First-principles data

LAK on r2SCAN geometries predicts that an In atom (bonded to 5 O; 3.79 Å from the defect) at an O vacancy holding two H (charge 0; as two H on metals; the missing O was bonded to 1 In and 2 Ga; nearest metals Ga at 2.0 Å, Ga at 2.0 Å, In at 2.4 Å, Zn at 2.9 Å and Zn at 3.0 Å) in amorphous InGaZnO4 (remark: such values missed their lab check, which had only other elements; a learned potential made the glass) has a quadrupole coupling C_Q of ¹¹⁵In of -179 MHz.
HSE06 on r2SCAN geometries gives an In atom (bonded to 5 O; to 6 O without the defect; 2.44 Å from the defect) at an O vacancy (charge +2; the missing O was bonded to 1 In and 3 Zn; nearest metals Zn at 2.0 Å, Zn at 2.3 Å, In at 2.4 Å, Zn at 2.6 Å and Zn at 3.3 Å) in non-crystalline In–Ga–Zn oxide with [In]:[Ga]:[Zn] = 1:1:4 (remark: such values missed their lab check, which had only other elements; a learned potential made the glass) a quadrupole coupling C_Q of ¹¹⁵In of -407 MHz.
LAK on r2SCAN geometries predicts that an In atom (bonded to 6 O at 2.13 to 2.20 Å) in non-crystalline In-Zn oxide of metal composition In:Zn = 5:1 (defect-free, quenched sample 2) (remark: such values missed their lab check, which had only other elements; a learned potential made the glass) has a quadrupole coupling C_Q of ¹¹⁵In of -99 MHz.
LAK on r2SCAN geometries predicts that an In atom (bonded to 6 O at 2.04 to 2.48 Å) in non-crystalline In–Ga–Zn oxide with [In]:[Ga]:[Zn] = 5:1:3 (defect-free, quenched sample 4) (remark: such values missed their lab check, which had only other elements; a learned potential made the glass; the sign means little, as η is near 1) has a quadrupole coupling C_Q of ¹¹⁵In of -331 MHz.
r2SCAN with semicore states predicts that an In atom (bonded to 6 O at 2.09 to 2.28 Å) in amorphous In-Ga oxide (In:Ga = 1:1) (defect-free, quenched sample 4) (remark: such values missed their lab check, which had only other elements; a learned potential made the glass) has a quadrupole coupling C_Q of ¹¹⁵In of 249 MHz.
r2SCAN meta-GGA gives an In atom (bonded to 5 O at 2.07 to 2.40 Å) in amorphous In-Ga-Zn oxide (In:Ga:Zn = 2:1:1) (defect-free, quenched sample 4) (remark: such values missed their lab check, which had only other elements; a learned potential made the glass; the sign means little, as η is near 1) a quadrupole coupling C_Q of ¹¹⁵In of 345 MHz and a field-gradient asymmetry η of 0.91.
LAK on r2SCAN geometries predicts that an In atom (bonded to 6 O at 2.14 to 2.32 Å) in non-crystalline In–Ga–Zn oxide with [In]:[Ga]:[Zn] = 3:1:2 (defect-free, quenched sample 6) (remark: such values missed their lab check, which had only other elements; a learned potential made the glass) has a quadrupole coupling C_Q of ¹¹⁵In of -128 MHz.
HSE06 on r2SCAN geometries predicts that an In atom (bonded to 5 O; 2.86 Å from the defect) at interstitial H (charge +1; as a hydroxyl; nearest metals In at 2.7 Å, In at 2.8 Å, In at 2.9 Å, In at 2.9 Å and In at 3.0 Å) in non-crystalline In–Ga–Zn oxide with [In]:[Ga]:[Zn] = 2:3:1 (remark: such values missed their lab check, which had only other elements; a learned potential made the glass) has a quadrupole coupling C_Q of ¹¹⁵In of 336 MHz.
LAK on r2SCAN geometries predicts that an In atom (neighbours O at 2.10, 2.14, 2.18 and 2.27 Å; H at 1.90 Å; nearest metal In at 3.27 Å; 1.9 Å from the defect) at an O vacancy holding one H (charge +1; as H on metal; the missing O was bonded to 3 In; nearest metals In at 2.1 Å, In at 2.2 Å, In at 2.3 Å, In at 3.5 Å and In at 3.8 Å) in amorphous In-Ga-Zn oxide (In:Ga:Zn = 10:1:1) (remark: such values missed their lab check, which had only other elements; a learned potential made the glass) has a quadrupole coupling C_Q of ¹¹⁵In of 117 MHz and a field-gradient asymmetry η of 0.57.
HSE06 on r2SCAN geometries gives an In atom (bonded to 5 O at 2.04 to 2.19 Å) in non-crystalline In-Ga oxide of metal composition In:Ga = 1:2 (defect-free, quenched sample 2) (remark: such values missed their lab check, which had only other elements; a learned potential made the glass) a quadrupole coupling C_Q of ¹¹⁵In of 340 MHz.
r2SCAN with semicore states predicts that an In atom (bonded to 6 O at 2.12 to 2.34 Å) (the lower in coupling of 2 such) in non-crystalline In-Zn oxide of metal composition In:Zn = 1:1 (defect-free, quenched sample 4) (remark: such values missed their lab check, which had only other elements; a learned potential made the glass) has a quadrupole coupling C_Q of ¹¹⁵In of 177 MHz.
r2SCAN meta-GGA gives an In atom (bonded to 6 O; to 5 O without the defect; 2.76 Å from the defect) at interstitial H (charge +1; as a hydroxyl; nearest metals Zn at 2.2 Å, Zn at 2.3 Å, In at 2.7 Å, In at 2.7 Å and In at 2.8 Å) in non-crystalline In–Ga–Zn oxide with [In]:[Ga]:[Zn] = 4:1:1 (remark: such values missed their lab check, which had only other elements; a learned potential made the glass; includes a lasting rearrangement of the glass) a quadrupole coupling C_Q of ¹¹⁵In of 318 MHz and a field-gradient asymmetry η of 0.62.
HSE06 on r2SCAN geometries gives an In atom (bonded to 4 O; 3.33 Å from the defect) at an O vacancy holding two H (charge +2; as one H on metal and a hydroxyl; the missing O was bonded to 2 In and 2 Zn; nearest metals Zn at 2.0 Å, In at 2.1 Å, In at 2.6 Å, Zn at 3.0 Å and Zn at 3.0 Å) in amorphous In-Zn oxide (In:Zn = 1:2) (remark: such values missed their lab check, which had only other elements; a learned potential made the glass) a quadrupole coupling C_Q of ¹¹⁵In of -154 MHz.
LAK on r2SCAN geometries predicts that an In atom (bonded to 6 O; 3.66 Å from the defect) at an O vacancy holding one H (charge -1; as H on metal; the missing O was bonded to 3 In; nearest metals In at 1.4 Å, In at 1.9 Å, In at 2.3 Å, In at 3.1 Å and In at 3.8 Å) in In₂O₃ (amorphous) (remark: such values missed their lab check, which had only other elements; a learned potential made the glass; metals trap two of the electrons, and in HSE06 such forms are almost never as stable as charge +1; the sign means little, as η is near 1) has a quadrupole coupling C_Q of ¹¹⁵In of 117 MHz.
LAK on r2SCAN geometries gives an In atom (with a share of the trapped electrons; neighbours O at 2.11, 2.17, 2.28, 2.28 and 2.46 Å; nearest metal Ga at 2.81 Å; 2.15 Å from the defect) at an O vacancy (charge 0; the missing O was bonded to 1 In and 3 Ga; nearest metals Ga at 1.3 Å, In at 2.2 Å, Ga at 2.4 Å, Ga at 3.0 Å and In at 3.5 Å) in non-crystalline In-Ga oxide of metal composition In:Ga = 1:5 (remark: such values missed their lab check, which had only other elements; a learned potential made the glass) a quadrupole coupling C_Q of ¹¹⁵In of 256 MHz and a field-gradient asymmetry η of 0.55.
LAK on r2SCAN geometries gives an In atom (bonded to 5 O at 2.03 to 2.39 Å) in non-crystalline In-Ga oxide of metal composition In:Ga = 2:1 (defect-free, quenched sample 1) (remark: such values missed their lab check, which had only other elements; a learned potential made the glass) a quadrupole coupling C_Q of ¹¹⁵In of -191 MHz.
LAK on r2SCAN geometries gives an In atom (bonded to 5 O; 3.20 Å from the defect) at an O vacancy holding one H (charge +1; as H on metal; the missing O was bonded to 4 In; nearest metals In at 2.0 Å, In at 2.4 Å, In at 2.5 Å, In at 2.6 Å and In at 3.2 Å) in non-crystalline In-Ga oxide of metal composition In:Ga = 3:1 (remark: such values missed their lab check, which had only other elements; a learned potential made the glass) a quadrupole coupling C_Q of ¹¹⁵In of 186 MHz.
LAK on r2SCAN geometries predicts that an In atom (bonded to 5 O; 3.75 Å from the defect) at an O vacancy (charge +2; the missing O was bonded to 1 In, 1 Ga and 2 Zn; nearest metals Zn at 2.3 Å, Zn at 2.3 Å, Ga at 2.9 Å, Ga at 3.2 Å and In at 3.7 Å) in non-crystalline In–Ga–Zn oxide with [In]:[Ga]:[Zn] = 4:2:3 (remark: such values missed their lab check, which had only other elements; a learned potential made the glass; includes a lasting rearrangement of the glass; the sign means little, as η is near 1) has a quadrupole coupling C_Q of ¹¹⁵In of 142 MHz.
LAK on r2SCAN geometries predicts that an In atom (bonded to 5 O at 2.08 to 2.19 Å) in non-crystalline In-Zn oxide of metal composition In:Zn = 1:3 (defect-free, quenched sample 1) (remark: such values missed their lab check, which had only other elements; a learned potential made the glass) has a quadrupole coupling C_Q of ¹¹⁵In of 226 MHz.
LAK on r2SCAN geometries predicts that an In atom (bonded to 6 O; 3.67 Å from the defect) at interstitial H (charge -1; as a hydroxyl; nearest metals Zn at 2.5 Å, In at 2.7 Å, In at 2.8 Å, Ga at 2.9 Å and Zn at 2.9 Å) in non-crystalline In–Ga–Zn oxide with [In]:[Ga]:[Zn] = 2:2:1 (remark: such values missed their lab check, which had only other elements; a learned potential made the glass; it may ionize in a larger cell; metals trap two of the electrons, and in HSE06 such forms are almost never as stable as charge +1; includes a lasting rearrangement of the glass) has a quadrupole coupling C_Q of ¹¹⁵In of -88 MHz.
r2SCAN meta-GGA predicts that an In atom (bonded to 5 O; 3.65 Å from the defect) at an O vacancy (charge 0; the missing O was bonded to 1 In, 1 Ga and 2 Zn; nearest metals Ga at 1.7 Å, In at 1.8 Å, Zn at 1.9 Å, Zn at 2.8 Å and Zn at 2.9 Å) in non-crystalline In–Ga–Zn oxide with [In]:[Ga]:[Zn] = 5:1:6 (remark: such values missed their lab check, which had only other elements; a learned potential made the glass) has a quadrupole coupling C_Q of ¹¹⁵In of 222 MHz and a field-gradient asymmetry η of 0.47.
r2SCAN meta-GGA predicts that an In atom (bonded to 5 O at 2.03 to 2.26 Å) in non-crystalline In–Ga–Zn oxide with [In]:[Ga]:[Zn] = 1:2:1 (defect-free, quenched sample 4) (remark: such values missed their lab check, which had only other elements; a learned potential made the glass; the sign means little, as η is near 1) has a quadrupole coupling C_Q of ¹¹⁵In of 184 MHz and a field-gradient asymmetry η of 0.98.
LAK on r2SCAN geometries predicts that an In atom (with a share of the trapped electrons; neighbours O at 2.07, 2.20, 2.28 and 2.44 Å; nearest metal Ga at 2.57 Å; 2.84 Å from the defect) at interstitial H (charge -1; as a hydroxyl; nearest metals Ga at 2.4 Å, Ga at 2.5 Å, Zn at 2.6 Å, Zn at 2.7 Å and In at 2.8 Å) in non-crystalline In–Ga–Zn oxide with [In]:[Ga]:[Zn] = 1:3:2 (remark: such values missed their lab check, which had only other elements; a learned potential made the glass; metals trap two of the electrons, and in HSE06 such forms are almost never as stable as charge +1) has a quadrupole coupling C_Q of ¹¹⁵In of -517 MHz and a field-gradient asymmetry η of 0.12.